When the gas-phase ligand exchange Ti(CH3)2CpCl + Al(CH3)3 → Ti(CH3)3Cp + Al(CH3)2Cl is calculated with transition-state theory with Eckart tunneling on ωB97M-V//ωB97X-D3(BJ) (remark: not checked against measurements; overstated, as the saddle lies below the reactants), the log10 of the per-collision reaction probability at 100 °C in the high-pressure limit is -3.3, the log10 of the per-collision reaction probability at 200 °C in the high-pressure limit is -3.6, the log10 of the per-collision reaction probability at 300 °C in the high-pressure limit is -4.0 and the log10 of the per-collision reaction probability at 400 °C in the high-pressure limit is -4.3.